Computed values

compound & symmetry & system & functional & remark & result & experimental value \\
\hline
a shorted capacitor of tetragonal (P4mm) KNbO3 (001) between VN(001) electrodes & - & 17 cation planes thick, ending in NbO2, rock-salt VN strained to fit the film, abrupt single-domain model & r2SCAN+rVV10 & not checked against measurements & out-of-plane strain εzz in the middle of the film (vs. bulk at the same in-plane lattice constants) -0.2 %; mean out-of-plane polar cation–anion displacement δz in the bulk crystal 0.14 angstrom & - \\
reaction Ta((CH3)3CN)(N(CH3)2)2(NH3)* → Ta((CH3)3CN)(N(CH3)2)(NH3)* + N(CH3)2* on N-terminated ε-TaN(10-11) & - & - & harmonic transition-state theory on r2SCAN+rVV10//rev-vdW-DF2 & the same calculation in rev-vdW-DF2 missed its lab check on barriers; the barrier may be too low, as DFT didn't follow the whole path & log₁₀ of the forward rate constant kf (s⁻¹) at 200 °C 7.4; log₁₀ of the forward rate constant kf (s⁻¹) at 300 °C 8.6; log₁₀ of the forward rate constant kf (s⁻¹) at 400 °C 9.4; common logarithm of the rate constant of the back reaction in s⁻¹ per site, at 300 °C and unit coverages -2.3 & - \\
amorphous ternary oxide containing indium and zinc in a mole ratio of 1 to 3 & - & Zn atom (bonded to 4 O; 3.54 Å from the defect) at an O vacancy holding two H (charge +2; as one H on metal and a hydroxyl; the missing O was bonded to 1 In and 3 Zn; nearest metals Zn at 1.9 Å, Zn at 1.9 Å, In at 2.4 Å, Zn at 2.5 Å and Zn at 3.0 Å) & r²SCAN & not checked against measurements; a learned potential made the glass; without the cell's charged background, about 0.2 eV higher per unit of positive charge; with the core hole its sign may differ & Zn 1s binding energy shift in the initial-state approximation, relative to the Zn mean in the pristine film -0.21 eV; Zn 1s binding energy shift without final-state effects, relative to the same atom in the absence of the defect 0.01 eV & - \\
conversion of adsorbed AlH3 and adsorbed RhCl3 into adsorbed AlH3Cl and adsorbed RhCl2 on Al/Rh-terminated RhAl(110) & - & - & harmonic transition-state theory on optB88-vdW//rev-vdW-DF2 & the same calculation in rev-vdW-DF2 missed its lab check on barriers; no saddle, as the path falls straight to the products & log₁₀(k1/s⁻¹), forward step, per site with θ = 1 for each adsorbed reactant, T = 200 °C 13.0; log₁₀(k1/s⁻¹), forward step, per site with θ = 1 for each adsorbed reactant, T = 300 °C 13.1; log₁₀(k1/s⁻¹), forward step, per site with θ = 1 for each adsorbed reactant, T = 400 °C 13.1; common logarithm of the rate constant of the back reaction in s⁻¹ per site, at 300 °C and unit coverages 3.5 & - \\
regular Ge-O bond near the interface of GeO2 on Ge(001) & - & 1.4 Å into the amorphous GeO2 from interface 1, total charge 0, reaction: Ge-O + HF → Ge-F + H-O & r2SCAN+rVV10 & one path at one site in one model; may include a change elsewhere in the stack; the bonds that change differ from those named; not checked against measurements & FS energy referenced to the separated reactants, neutral site and gas-phase HF -0.53 eV & - \\
gas-phase reaction ZrCl4(OH2) → ZrCl4 + H2O & - & - & PBE0-D3(BJ) & not checked against measurements & bond dissociation enthalpy, ΔH_298 58.1 kJ mol⁻¹; reaction entropy at 298 K and 1 bar 120 J/(mol K) & - \\
Ru(CH3C(CH2)CHC(CH2)CH2)(EtCp) adsorbed on Ru(10-15) & - & - & RPBE//rev-vdW-DF2 & the same calculation in rev-vdW-DF2 missed its lab check & formation energy relative to Ru(s), CH4(g) and H2(g) 14.57 eV & - \\
gaseous AlMe3(py) & - & name: trimethyl(pyridine)aluminium & B2GP-PLYP-D3(BJ)//ωB97X-D3(BJ) & not checked against measurements & vertical ionization potential 8.53 eV; adiabatic ionization potential 7.49 eV; EA (vertical) 0.22 eV; EA_ad 0.68 eV; first VDE of the corresponding monoanion 0.90 eV & - \\
an isolated pair of neutral Tc and Sn atoms & - & lowest electronic state found, spin-unrestricted & scalar-relativistic MP2 & unlike r2SCAN's & net unpaired electron count at an internuclear distance of 1.5 Å 1; net unpaired electron count at an internuclear distance of 1.8 Å 1 & - \\
gas-phase bond fission of (CF3)2CHOH yielding (CF3)2COH + H & - & parent molecule: hexafluoroisopropanol & CCSD(T)//ωB97X-D3(BJ) & not checked against measurements & bond cleavage energy at 0 K 4.13 eV & - \\
reaction Ir(C2H4)2(Cp)* → Ir(C2H4)(Cp)* + C2H4* on Al/Ir-terminated IrAl(110) & - & - & RPBE//rev-vdW-DF2 & this method puts whole depositions too far uphill & energy change of the surface reaction, each species adsorbed on its own -1.29 eV & - \\
a-In-Ga-Zn-O (In:Ga:Zn = 1:1:2) containing an H_i defect & - & 162-atom supercell, sample 1, EF at the CBM, referenced to ½H2 & HSE06 & a learned potential made the glass; not checked against measurements; includes a lasting rearrangement of the glass & formation energy E_f at the most favorable site for OH with two neighboring trapped electrons at charge -1 -0.09 eV & - \\
H-passivated Si(100)-2×1 with each dimer atom bonded to one H & - & reaction TiBr4 → TiBr3* + Br* (opening one of the surface's Si-Si bonds), 1.18 nm² supercell & HSE06-D3(BJ)//r2SCAN+rVV10 & not checked against measurements & energy change of reaction from isolated reactants to adsorbed products -0.02 eV & - \\
interstitially incorporated Al in amorphous Ru80P20 & - & relaxation started from the biggest holes in the network, averaged over sites & RPBE on r2SCAN geometries & not checked against measurements; a learned potential made the glass & solution energy with respect to elemental bulk Al -0.57 eV & - \\
amorphous In-Ga-Zn oxide (In:Ga:Zn = 2:1:3) & - & In atom (with a share of the trapped electrons; neighbours O at 2.05, 2.10, 2.17 and 2.28 Å; nearest metal In at 2.76 Å; 2.39 Å from the defect) at an O vacancy holding one H (charge -1; as H on metal; the missing O was bonded to 1 In and 2 Zn; nearest metals Zn at 1.9 Å, Zn at 2.2 Å, In at 2.4 Å, In at 2.8 Å and Zn at 3.1 Å) & r²SCAN & a learned potential made the glass; it may ionize in a larger cell; metals trap two of the electrons, and in HSE06 such forms are almost never as stable as charge +1 & change in s-orbital occupation in the atomic sphere relative to the same atom in the defect-free structure 0.10 & - \\
CCHCH(O)CHC_ads on iridium (111) & - & - & r2SCAN+rVV10//rev-vdW-DF2 & the same calculation in rev-vdW-DF2 missed its lab check & formation energy (gas-phase references: CH4, H2O, H2) 5.91 eV & - \\
a-In–Ga–Zn–O with cation ratio In:Ga:Zn = 3:1:1 & - & O atom (bonded to 4 In and 1 Zn; 2.66 Å from the defect) at an O vacancy holding one H (charge -1; as H on metal; the missing O was bonded to 2 In and 2 Zn; nearest metals Zn at 2.0 Å, In at 2.3 Å, In at 2.4 Å, Ga at 2.5 Å and Zn at 2.6 Å) & r²SCAN & not checked against measurements; a learned potential made the glass; it may ionize in a larger cell; metals trap two of the electrons, and in HSE06 such forms are almost never as stable as charge +1; without the cell's charged background, about 0.2 eV higher per unit of positive charge; with the core hole its sign may differ & O 1s binding energy shift in the initial-state approximation, relative to the O mean in the pristine film -0.53 eV; O 1s binding energy shift without final-state effects, relative to the same atom in the absence of the defect 0.01 eV & - \\
pair of neutral P and Re atoms in vacuum & - & lowest electronic state found, positive when Re carries the partial positive charge & scalar-relativistic r2SCAN & - & net electric dipole at a pair distance of 0.25 Å -0.67 D; net electric dipole at a pair distance of 0.3 Å -2.47 D; net electric dipole at a pair distance of 0.35 Å -2.30 D; net electric dipole at a pair distance of 0.4 Å -2.70 D; net electric dipole at a pair distance of 0.45 Å -1.74 D; net electric dipole at a pair distance of 0.5 Å -1.53 D & - \\
D022 TaPd3 & I4/mmm & structure optimized with r2SCAN & HSE06 & - & Sharvin conductance per unit area through the (001) plane 0.429 ×10¹⁵ S/m²; Sharvin conductance per unit area through the (100) plane 0.508 ×10¹⁵ S/m²; Sharvin conductance per unit area through the (110) plane 0.550 ×10¹⁵ S/m²; Sharvin conductance per unit area through the (101) plane 0.492 ×10¹⁵ S/m²; Sharvin conductance per unit area through the (111) plane 0.536 ×10¹⁵ S/m² & - \\
monoclinic hafnium oxide & P21/c & La_Hf defect, minimum-energy configuration at every charge state & HSE06 & not checked against measurements & charge-state -1 relaxation volume, Fermi level pinned to the valence band edge 14.3 Å3; relaxation volume in charge state -1 with the Fermi level at the conduction band minimum 14.3 Å3; ∂E^f/∂ε_biax, (001) plane, tensile ε > 0, q = -1, EF = VBM -286 meV/%; strain derivative of the defect formation energy under uniaxial tension along [100], charge state -1, Fermi level at the VBM -119 meV/% & - \\
2H-WS2 (space group P63/mmc) with V replacing 4.17% of the W atoms (7.7×10²⁰ cm⁻³) & - & layered bulk, periodic dopants (q = 0), undoped r2SCAN+rVV10 cell, w/o SOC & r2SCAN on r2SCAN+rVV10 geometries & the same calculation in HSE06 missed its lab check & calculated doped-minus-undoped band gap difference using the host-like band edges -0.054 eV & - \\
sinoite (disilicon dinitride oxide) & - & (N_O–O_N) defect complex, charge -2, atom: O with 3 Si at 1.76 to 2.27 Å, part of the defect & HSE06 ΔSCF on r2SCAN geometries & such values missed their lab check & O 1s XPS chemical shift relative to the defect-free host -3.94 eV & - \\
F2 adsorbed on OH-terminated 4H-SiC(0001), with one OH on each top Si atom & - & 1.02 intact molecules per nm² & r2SCAN+rVV10 & not checked against measurements; an idealized termination; at best metastable, as a reacted form is lower in r2SCAN+rVV10 & adsorbate binding energy Eb (more negative = stronger binding) -0.18 eV & - \\
gas-phase ligand-exchange reaction WCl6 + SiH(CH3)3 → WHCl5 + SiCl(CH3)3 & - & - & transition-state theory with Eckart tunneling on PBE0-D3(BJ)//ωB97X-D3(BJ) & not checked against measurements; part of the path wasn't followed, so the barrier may be higher & log10 k_HPL at 100 °C (k in cm³/molecule/s) -22.0; log10 k_HPL at 200 °C (k in cm³/molecule/s) -20.4; log10 k_HPL at 300 °C (k in cm³/molecule/s) -19.3; log10 k_HPL at 400 °C (k in cm³/molecule/s) -18.5 & - \\
palladium & Fm-3m & - & rev-vdW-DF2 & - & crystal binding energy relative to isolated atoms 4.02 eV atom⁻¹ & cohesive energy = 376 kJ/mol (fcc) \\
amorphous ternary oxide containing indium and gallium in a mole ratio of 1 to 1 & - & Ga atom (bonded to 6 O; 3.29 Å from the defect) at an O vacancy holding one H (charge +1; as H on metal; the missing O was bonded to 1 In and 2 Ga; nearest metals Ga at 1.8 Å, In at 2.0 Å, Ga at 2.7 Å, Ga at 3.0 Å and In at 3.2 Å) & HSE06 on r2SCAN geometries & such values missed their lab check; a learned potential made the glass & C_Q (e²qQ/h) of ⁷¹Ga -12.9 MHz & - \\
boron-doped wurtzite AlN (4.17% of cation sites) & - & film orientation (0001), -2% biaxial strain, single quasi-random Al46B2N48 supercell, mono-domain & r²SCAN & not checked against measurements & second-order elastic constant C11 456 GPa; second-order elastic constant C12 171 GPa; second-order elastic constant C13 111 GPa; second-order elastic constant C33 448 GPa; second-order elastic constant C44 118 GPa & - \\
AlN(10-10), with one NH2 on each top Al and one H on each top N, after adsorbing 8.6 HCl per nm² & - & 0.93 nm² cell & r2SCAN+rVV10 & - & ⟨q_Bader⟩, added Cl, CN_Al = 1 -0.82 e; average Cl–Al bond length of added Cl bonded to 1 Al 2.150 angstrom & - \\
CHC* dissociation into CH* and C* on Pt(111) & - & - & r2SCAN+rVV10//rev-vdW-DF2 & not checked against measurements & energy change of the surface reaction, each species adsorbed on its own -1.00 eV & - \\
gas-phase ion-pair formation e⁻ + ScCp3 → ScCp2⁺ + Cp⁻ + e⁻ & - & - & PBE0-D3(BJ)//ωB97X-D3(BJ) & not checked against measurements & Eth (thermochemical, 0 K) 6.33 eV & - \\
amorphous Al2O3 with 7.2 OH per nm² & - & surface O atom (bonded to H and 2 Al; donating an H bond to O; 3.0 Å below the adsorbate-free surface's top heavy atom) beside reacted F2 (split into 2 × F (on Al)), coverage 0.90 per nm² & r2SCAN ΔSCF on r2SCAN+rVV10 geometries & its lab check passed, but had no case like this; one small patch, and a learned potential made the glass; the surface is metastable, as it has a lower form; other products may be lower & O 1s binding energy (referenced to the vacuum level of the adsorbate-free surface, calibrated to one measured line) 537.10 eV; XPS chemical shift of O 1s from the substrate component 1.07 eV; initial-state component of the O 1s binding energy shift with respect to the substrate line 0.48 eV; core-hole screening contribution to the O 1s BE shift relative to the substrate signal 0.59 eV & - \\
H3O⁺-assisted hydrolysis of GaCl2(H2O)–AsH2 (a cluster mimicking GaAs) at the Ga–As bond in water & - & 3 additional explicit water molecules, 1 M etchant, hydrolysis & ωB97M-V/SMD//B3LYP-D4 & this method missed its lab check; the metal has fewer neighbors than in many solids, so may react far more easily than its film; the metal may hold too few waters; ωB97M-V's barriers on metals are below measured ones & gas-phase electronic term ΔE‡_gas of the Gibbs energy of activation at 25 °C 5.4 kJ mol⁻¹; continuum solvation term of the activation Gibbs energy ΔG‡ at 25 °C 2.4 kJ mol⁻¹; zero-point energy contribution to the Gibbs free energy of activation at 25 °C -1.0 kJ mol⁻¹; thermal enthalpy part of the Gibbs energy barrier at 25 °C -4.1 kJ mol⁻¹; contribution of the entropy of activation to ΔG‡ at 25 °C (−TΔS‡) 63.9 kJ mol⁻¹ & - \\